Simulation summary

formula, case, theory, q_Bader of the reacting W atom at the transition state [e], q_Bader of the reacting C atom at the transition state [e], q_Bader of the reacting H atom at the transition state [e]
bare W(110), "reaction Hf(MeCp)2Me2 → C14H19Hf* + H* (by C-H scission; Hf(MeCp)2Me2 = dimethylbis(methylcyclopentadienyl)hafnium) at a full inhibitor layer of acetic acid (bound by AcOH → C2H3O2* + ½ H2; 7.4 per nm²), less one molecule per cell,, 1.48 nm² cell", r²SCAN+rVV10, 0.15, -0.07, -0.19